Calculations on C on O's site next to Si on Ga's site in β-Ga2O3 (space group C2/m) (charge 0, at a 3-fold site of O and a 4-fold site of Ga, C1 symmetry, local vibrational mode: the 4th highest of 4) with r2SCAN (remark: may lie within the host's longitudinal optical band) yield a proportion of the vibrational mode's kinetic energy carried by an O neighbour 1.67 Å away from the Si of the defect (greater share of 2 such neighbours) of 0.39, a KE(defect Si)/KE(mode) of 0.24, a fraction of the mode's kinetic energy on an O atom 1.67 Å from the defect's Si (smaller fraction of 2 such atoms) of 0.12, a KE(defect C)/KE(mode) of 0.09 and a normalized kinetic energy distribution (KED) weight in the mode for a neighboring O atom 1.69 Å away from the defect's Si of 0.02. With r2SCAN, we obtain for a P_Ge-Va_O pair in alpha-quartz GeO2 (space group No. 152) (charge -1, C1 symmetry, local vibrational mode: the 5th highest of 7, mostly of atoms other than the defect's P, in a phonon gap) a normalized kinetic energy distribution (KED) weight in the mode for a neighboring O atom 1.48 Å away from the defect's P of 0.17, a normalized kinetic energy distribution (KED) weight in the mode for a neighboring O atom 1.59 Å away from the defect's P of 0.15, a normalized kinetic energy distribution (KED) weight in the mode for a neighboring O atom 1.55 Å away from the defect's P of 0.13, a KE(defect P)/KE(mode) of 0.08, a mode kinetic energy fraction on the larger contributor of 2 nearby Ge atoms of 0.08 and a normalized kinetic energy distribution (KED) weight in the mode for a neighboring O atom 1.58 Å away from the defect's P of 0.06. Calculations on a B_Mg-Ti_Mg pair in periclase (MgO) (charge +1, C1 symmetry, local vibrational mode: the 2nd highest of 4) with r2SCAN yield a KE(defect B)/KE(mode) of 0.74, a proportion of the vibrational mode's kinetic energy carried by an O neighbour 1.41 Å away from the B of the defect (greater share of 2 such neighbours) of 0.12, a fraction of the mode's kinetic energy on an O atom 1.41 Å from the defect's B (smaller fraction of 2 such atoms) of 0.11 and an angle of the mode eigenvector to a ⟨110⟩ axis at the defect's boron atom of 1 deg. With r2SCAN, we obtain for a Mg_Zr-N_O pair in monoclinic ZrO2 (charge 0, at a 3-fold site of O, C1 symmetry, local vibrational mode: the only one, mainly a stretch of O-N) a KE(defect N)/KE(mode) of 0.56 and a normalized kinetic energy distribution (KED) weight in the mode for a neighboring O atom 1.38 Å away from the defect's N of 0.44. Calculations on Ti on Hf's site next to interstitial H in HfO2 (space group Pca21) (charge -3, C1 symmetry, local vibrational mode: the 2nd highest of 3) with r2SCAN yield a KE(defect H)/KE(mode) of 0.98. Calculations on Be on Ga's site next to a vacancy of Ga in zinc-blende GaAs (space group F-43m) (charge -1, Cs symmetry, local vibrational mode: the 3rd highest of 3) with r2SCAN (remark: the ground state's spin is unsure) yield a KE(defect Be)/KE(mode) of 0.93, a normalized kinetic energy distribution (KED) weight in the mode for a neighboring As atom 2.31 Å away from the defect's Be of 0.04, a normalized kinetic energy distribution (KED) weight in the mode for a neighboring As atom 2.29 Å away from the defect's Be of 0.02 and an angle of the mode eigenvector to a ⟨110⟩ axis at the defect's beryllium atom of 13 deg. With r2SCAN, we obtain for a B_In-H_i pair in zinc blende InP (charge -1, C3v symmetry, local vibrational mode: the highest of 7 found about its light atoms, mainly a stretch of B-H) (remark: the defect has a further local mode, which wasn't calculated) a KE(defect H)/KE(mode) of 0.92, a KE(defect B)/KE(mode) of 0.08 and an angle of the mode eigenvector to a ⟨111⟩ axis at the defect's hydrogen atom of 0 deg. With r2SCAN, we obtain for a H_i-H_i pair in cubic AlAs (charge 0, nearly D2d symmetry, local vibrational mode: the highest of 3, mainly a stretch of H-H) a kinetic energy distribution (KED) fraction for one of the two H atoms in the defect of 0.50, a fraction of the mode's kinetic energy on the other of the two defect H atoms of 0.50 and an angular deviation from ⟨100⟩ of the motion of the other atom of the defect's hydrogen pair of 3 deg. With r2SCAN, we obtain for a Si_Ga-Va_Ga pair in wurtzite GaN (space group No. 186) (charge -1, C1 symmetry, local vibrational mode: the 4th highest of 6 found about its light atoms, in a phonon gap) (remark: the defect has a further local mode, which wasn't calculated) a normalized kinetic energy distribution (KED) weight in the mode for a neighboring N atom 1.69 Å away from the defect's Si of 0.35, a KE(defect Si)/KE(mode) of 0.22, a normalized kinetic energy distribution (KED) weight in the mode for a neighboring N atom 1.80 Å away from the defect's Si of 0.10, a normalized kinetic energy distribution (KED) weight in the mode for a neighboring N atom 1.79 Å away from the defect's Si of 0.08, a mode kinetic energy fraction on the larger contributor of 2 nearby Ga atoms of 0.07 and a fractional contribution of a nearby gallium atom to the kinetic energy of the mode (lesser of 2 such contributions) of 0.07. With r2SCAN, we obtain for a Si_Sb-Va_Sb pair in zinc blende GaSb (charge 0, C1 symmetry, local vibrational mode: the 3rd highest of 3) a KE(defect Si)/KE(mode) of 0.75, a kinetic energy distribution (KED) fraction for one gallium atom 2.46 Å from the defect's silicon of 0.14, a kinetic energy distribution (KED) fraction for one gallium atom 2.39 Å from the defect's silicon of 0.08 and an angle of the mode eigenvector to a ⟨110⟩ axis at the defect's silicon atom of 16 deg. With r2SCAN, we obtain for an Al_La-Va_O pair in hexagonal La2O3 (charge -1, at a 4-fold site of O, C1 but nearly Cs symmetry, local vibrational mode: the 2nd highest of 2, mainly a stretch of O-Al) (remark: may lie within the host's longitudinal optical band) a proportion of the vibrational mode's kinetic energy carried by an O neighbour 1.85 Å away from the Al of the defect (greater share of 2 such neighbours) of 0.40, a fraction of the mode's kinetic energy on an O atom 1.85 Å from the defect's Al (smaller fraction of 2 such atoms) of 0.19, a normalized kinetic energy distribution (KED) weight in the mode for a neighboring O atom 1.84 Å away from the defect's Al of 0.18 and a KE(defect Al)/KE(mode) of 0.10. Calculations on Ag on Zn's site next to Si on Zn's site in wurtzite ZnO (space group P63mc) (charge +2, C1 symmetry, local vibrational mode: the 3rd highest of 4) with r2SCAN yield a KE(defect Si)/KE(mode) of 0.44, a fractional contribution to the mode's kinetic energy from the largest contributor of 3 oxygen atoms 1.67 Å from the defect's silicon of 0.31, a fraction of the mode's kinetic energy on an O atom 1.67 Å from the defect's Si (2nd largest fraction among 3 such atoms) of 0.19, a fraction of the mode's kinetic energy on an O atom 1.67 Å from the defect's Si (3rd largest fraction among 3 such atoms) of 0.03 and an inclination to the c axis of the motion of the silicon atom in the defect of 25 deg. Calculations on an In_Sn-N_O pair in α-SnO (charge 0, Cs symmetry, local vibrational mode: the highest of 2) with r2SCAN yield a KE(defect N)/KE(mode) of 0.76, a normalized kinetic energy distribution (KED) weight of the O atom contributing most to the mode out of 3 nearby of 0.07, a normalized kinetic energy distribution (KED) weight of the O atom contributing 2nd most to the mode out of 3 nearby of 0.06, a fractional contribution of a nearby oxygen atom to the kinetic energy of the mode (3rd highest of 3 such contributions) of 0.03 and an inclination to the c axis of the motion of the nitrogen atom in the defect of 87 deg. Calculations on an In_Zn-N_Se pair in zinc blende ZnSe (charge 0, C3v symmetry, local vibrational mode: the 2nd highest of 2, 2-fold degenerate) with r2SCAN yield a KE(defect N)/KE(mode) of 0.93, a mode KE fraction on one Zn at 2.00 Å from defect N (max. of 3 values) of 0.02, a 2nd largest fractional contribution to the mode kinetic energy among the 3 Zn neighbours 2.00 Å away from the N of the defect of 0.02 and a kinetic energy fraction of the mode localised on the 3rd largest contributor of the 3 Zn neighbours at 2.00 Å from the defect N of 0.02. With r2SCAN, we obtain for H_i in 3C-GaP (charge +1, C3v symmetry, local vibrational mode: the highest of 4, mainly a stretch of P-H) a KE(defect H)/KE(mode) of 0.98, a kinetic energy distribution (KED) fraction for one phosphorus atom 1.42 Å from the defect's hydrogen of 0.02 and an angle of the mode eigenvector to a ⟨111⟩ axis at the defect's hydrogen atom of 0 deg. With r2SCAN, we obtain for a C_S-C_S pair in 2H-WS2 (space group No. 194) (2H polytype, at the measured lattice, charge -1, D3h symmetry, local vibrational mode: the 2nd highest of 5, shared by the defect's C and C, 2-fold degenerate) a kinetic energy distribution (KED) fraction for one of the two C atoms in the defect of 0.50 and a fraction of the mode's kinetic energy on the other of the two defect C atoms of 0.49. With r2SCAN, we obtain for Ga on Si's site next to P on Ge's site in zinc-blende SiGe (space group F-43m) (an ordered alloy, charge 0, C3v symmetry, local vibrational mode: the 2nd highest of 4, mainly a stretch of Ga-P, in a phonon gap) a KE(defect P)/KE(mode) of 0.51, a kinetic energy distribution (KED) fraction for one gallium atom 2.44 Å from the defect's phosphorus of 0.14, a mode KE fraction on one Si at 2.33 Å from defect P (max. of 3 values) of 0.07, a 2nd largest fractional contribution to the mode kinetic energy among the 3 Si neighbours 2.33 Å away from the P of the defect of 0.07, a kinetic energy fraction of the mode localised on the 3rd largest contributor of the 3 Si neighbours at 2.33 Å from the defect P of 0.07 and an angle of the mode eigenvector to a ⟨111⟩ axis at the defect's phosphorus atom of 0 deg.